DFT results

reaction Ti(N(CH3)2)2(NH2)* → Ti(N(CH3)2)2* + NH2* on N/Ti-terminated TiN(100) by RPBE//rev-vdW-DF2 → activation barrier relative to the adsorbed reactant 1.41 eV